{"formula": "LiAu8", "sg": "I4/mmm, #139", "xc": "r2SCAN", "formation energy per atom [eV/atom]": -0.2}
{"formula": "NaAgSe", "sg": "P4/nmm, #129", "xc": "r2SCAN+rVV10", "formation energy per atom [eV/atom]": -0.7}
{"formula": "La2CoMnO6", "sg": "R-3, #148", "xc": "r2SCAN+U", "calculated density [g/cm^3]": 6.86, "energy relative to competing phases [meV per atom]": -34}
{"formula": "triclinic hilgardite (Ca2B5O9Cl·H2O)", "sg": "P1, #1", "xc": "r2SCAN", "calculated density [g/cm^3]": 2.68, "energy relative to competing phases [meV per atom]": -3, "cohesion energy [eV/atom]": 6.05, "experiment": "density 2.71 g/cm³ (hilgardite, triclinic, single crystal)"}